Calculated properties

At the r2SCAN+rVV10 level, Pnnm CuSe2(010) on P42/mnm SnO2(101) (remark: this method failed a lab check: work of separation) shows a work of separation W_sep of 0.491 J/m2.
According to r2SCAN+rVV10, ZnS(110) [F4̄3m] covered by ZrTe(101̄0) [P6̄m2], fit 2 has a minimum atom–atom distance between film and substrate of 2.70 angstrom and an interfacial dipole shift of -0.317 eV.
At the r2SCAN+rVV10 level, Fm-3m CaO(100) on Pnma Sr3SiO(001) shows a work of separation W_sep of 0.482 J/m2, a minimum atom–atom distance between film and substrate of 2.54 angstrom and an interfacial dipole shift of -0.679 eV.
According to r2SCAN+rVV10, InSe(0001) [R3m] covered by MoS₂(0001) [P6₃/mmc] has a work of separation W_sep of 0.265 J/m2, a minimum atom–atom distance between film and substrate of 3.40 angstrom and an interfacial dipole shift of -0.00471 eV.
According to r2SCAN+rVV10, GaP(100) [F4̄3m] covered by BaWO₄(001) [I4₁/a], fit 2 has a work of separation W_sep of 0.832 J/m2, a minimum atom–atom distance between film and substrate of 2.10 angstrom and an interfacial dipole shift of -1.69 eV.
At the HSE06 + SOC level, Ge0.96875Sn0.03125/Si0.8125Ge0.1875 on Si0.75Ge0.25(001) shows a ΔEc (Si₀.₈₁₂₅Ge₀.₁₈₇₅ relative to Ge₀.₉₆₈₇₅Sn₀.₀₃₁₂₅) of -0.384 eV, a ΔEv (Ge₀.₉₆₈₇₅Sn₀.₀₃₁₂₅ relative to Si₀.₈₁₂₅Ge₀.₁₈₇₅) of 0.899 eV, a calculated energy gap of Ge₀.₉₆₈₇₅Sn₀.₀₃₁₂₅ of 0.493 eV and a calculated energy gap of Si₀.₈₁₂₅Ge₀.₁₈₇₅ of 1.01 eV.
According to r2SCAN, W₉Nb (No. 123) has a mean atomic volume of 16.1 Å^3/atom.
At the r2SCAN+rVV10 with HSE06 band edges level, PbTiO₃(110) [Pm3̄m] with a CuAlSe₂(110) [I4̄2d] overlayer shows a ΔEv (CuAlSe₂ relative to PbTiO₃) of 1.71 eV and a ΔEc (CuAlSe₂ relative to PbTiO₃) of 1.32 eV.
According to r2SCAN, Al₄PtIrNi₈Ti₂ (No. 35) has a calculated energy band gap of 0.00 eV.
According to HSE06 + SOC, Al0.25Ga0.75N/AlN on Al0.625Ga0.375N(0001) has a ΔEc (AlN relative to Al₀.₂₅Ga₀.₇₅N) of 1.12 eV, a calculated energy gap of Al₀.₂₅Ga₀.₇₅N of 3.82 eV and a calculated energy gap of AlN of 5.43 eV.
According to r2SCAN+rVV10, NaRhO₂(0001) [R3̄m] covered by BeO(0001)A [P6₃mc] has a work of separation W_sep of 1.23 J/m2, a minimum atom–atom distance between film and substrate of 1.86 angstrom and an interfacial dipole shift of 0.768 eV.
According to r2SCAN+rVV10 with HSE06 band edges, La₂TiO₅(100) [Pnma] with a LiF(100) [Fm3̄m] overlayer has a ΔEv (LiF relative to La₂TiO₅) of -3.42 eV and a ΔEc (LiF relative to La₂TiO₅) of 3.34 eV.
At the r2SCAN level, FeMn₂B₂ (No. 59) shows a ΔHf of -0.34 eV/atom.
At the r2SCAN level, Sn₃Sr₇O₂ (No. 65) shows a first-step mass gain due to Al uptake of 4.4 %.
At the r2SCAN+rVV10 level, Zr₃GeO₈(001) [I4̄2m] covered by HfO₂(001) [P4₂/nmc] shows a work of separation W_sep of 3.32 J/m2, a minimum atom–atom distance between film and substrate of 2.14 angstrom and an interfacial dipole shift of 0.460 eV.
According to r2SCAN+rVV10, ZnS(100) [F4̄3m] covered by NbGa₃(001) [I4/mmm] has a minimum atom–atom distance between film and substrate of 2.62 angstrom and an interfacial dipole shift of 0.196 eV.
At the r2SCAN+rVV10 level, CdSnP₂(100) [I4̄2d] covered by TiN(100) [Fm3̄m] (remark: this method failed a lab check: work of separation) shows a work of separation W_sep of 0.802 J/m2.
According to r2SCAN+rVV10 with HSE06 band edges, the Pt₂Si(112) [I4/mmm]/TaBO₄(100) [I4₁/amd] contact (remark: this method failed a lab check: a barrier's change between two metals on one substrate) has an n-type Schottky barrier of 1.41 eV and a p-type Schottky barrier of 3.88 eV.
At the r2SCAN+rVV10 with HSE06 band edges level, CdTe(110) [F4̄3m] with a GeF₂(011) [P2₁2₁2₁] overlayer shows a ΔEv (GeF₂ relative to CdTe) of -2.06 eV and a ΔEc (GeF₂ relative to CdTe) of 1.79 eV.
According to r2SCAN+rVV10 with HSE06 band edges, Fm-3m MgO(100) on I-4 Cu2ZnGeTe4(001) has a ΔEv (MgO relative to Cu₂ZnGeTe₄) of -2.50 eV and a ΔEc (MgO relative to Cu₂ZnGeTe₄) of 3.80 eV.
At the r2SCAN+rVV10 level, ZrO₂(101) [P4₂/nmc] covered by Co(0001) [P6₃/mmc] shows a minimum atom–atom distance between film and substrate of 2.04 angstrom and an interfacial dipole shift of 0.556 eV.
At the r2SCAN level, α-ZrSi (Pnma) shows a mass per unit volume of 5.61 g/cm³, a formation energy with respect to competing phases of -102 meV/atom, a cohesive energy per atom of 6.16 eV/atom and a total density of states (TDOS) at EF of 0.22 per eV per atom. Experimentally, it has a density of 5.66 g/cm³ (FeB type).
According to r2SCAN+rVV10, P63/mmc MoTe2(0001) on R-3m AgScO2(0001) has a work of separation W_sep of 0.994 J/m2, a minimum atom–atom distance between film and substrate of 2.56 angstrom and an interfacial dipole shift of 0.478 eV.
At the r2SCAN+rVV10 with HSE06 band edges level, the CuAl₂(110) [I4/mcm]/BiTaO₄(010) [Pnna] contact (remark: this method failed a lab check: a barrier's change between two metals on one substrate) shows an n-type Schottky barrier of 1.51 eV and a p-type Schottky barrier of 2.70 eV.
At the r2SCAN+rVV10 with HSE06 band edges level, single-layer SnSe on a TiSe₂ electrode (remark: this method failed a lab check: a barrier's change between two contacts, against spectra) shows an n-type Schottky barrier of 1.53 eV and a p-type Schottky barrier of 0.0189 eV.
At the r2SCAN+rVV10 with HSE06 band edges level, the Au(110) [Fm3̄m]/BaTiO₃(100) [P4mm] contact, fit 4 (remark: this method failed a lab check: a barrier's change between two metals on one substrate) shows an n-type Schottky barrier of 1.37 eV and a p-type Schottky barrier of 1.92 eV.
According to r2SCAN+rVV10, SnO₂(100) [P4₂/mnm] covered by TmAu(100) [Pm3̄m], fit 2 (remark: this method failed a lab check: work of separation) has a work of separation W_sep of 5.04 J/m2.
According to r2SCAN+rVV10, P21/c MoO2(010) on P63/mmc WB2(0001) has a work of separation W_sep of 3.39 J/m2, a minimum atom–atom distance between film and substrate of 1.97 angstrom and a work function of MoO₂ minus that of WB₂ of 1.30 eV.
According to r2SCAN+rVV10 with HSE06 band edges, Fm-3m NaCl(100) on Fm-3m LaP(100) has a ΔEv (NaCl relative to LaP) of -3.97 eV and a ΔEc (NaCl relative to LaP) of 2.64 eV.
At the r2SCAN+rVV10 with HSE06 band edges level, P-3m1 CaI2(0001) on P63/mmc BN(0001) shows a ΔEv (CaI₂ relative to BN) of -0.111 eV and a ΔEc (CaI₂ relative to BN) of -1.35 eV.
At the r2SCAN+rVV10 level, CsPbBr₃(010) [Pnma] covered by In(101) [I4/mmm] shows a minimum atom–atom distance between film and substrate of 3.07 angstrom and an interfacial dipole shift of -0.532 eV.
According to r2SCAN+rVV10 with HSE06 band edges, the Na(100) [Im3̄m]/BaSnO₃(100) [Pm3̄m] contact (remark: this method failed a lab check: a barrier's change between two metals on one substrate) has an n-type Schottky barrier of -0.737 eV and a p-type Schottky barrier of 3.32 eV.